r²SCAN + spin-orbit coupling gives potassium silver gold oxide (K₂AgAuO₄) [Amm2] a r2SCAN+SOC band gap of 0.98 eV.